Calculated properties

[r2SCAN shifted to the HSE06 gap] K₂O₆PV in No. 14: n_∞ = 1.67, electronic part of the relative permittivity (ε_el) = 2.78, real part of the complex refractive index at 589 nm = 1.69, Δn(λ → ∞) = 0.054, optical anisotropy Δn (589 nm) = 0.060, Abbe number = 35
[DFT (r2SCAN)] CrGa₂InS₆ in No. 15: T_CW = 56 K
[DFT (r2SCAN)] Ba₂Ge₄InZn₃ in No. 115: imaginary part of the interband dielectric function at 3 eV = 19, imaginary part of the interband dielectric function at 5 eV = 6.5
[DFT (r2SCAN)] AuSc3O6 in P-1: calculated lowest direct bandgap = 2.38 eV, calculated energy gap including spin-orbit interaction = 2.23 eV
[DFT (r2SCAN)] CuSi₂Ti in No. 129: Ti 3d contribution to N(E_F) in states per eV per Ti atom = 1.08, Cu 3d contribution to N(E_F) in states per eV per Cu atom = 0.15, Si 3p contribution to N(E_F) in states per eV per Si atom = 0.24
[DFT (r2SCAN)] Np₂O₉P₂ in No. 64: N_V (300 K) = 9.9e+20 per cm³, splitting between the top valence band and the next same-spin band = 0.00 eV, ΔE to VB top of opposite spin = 1.98 eV
[DFT (r2SCAN)] CaSc₂Zn₉ in No. 166: optical absorption per unit volume of a small spherical particle in water between 400 and 700 nm = 20 μm²/μm³, optical absorption per unit volume of a small spherical particle in water between 700 and 1350 nm = 4.7 μm²/μm³
[DFT (r2SCAN)] Co₂InLa₈ in No. 12: bulk modulus B_0 = 33 GPa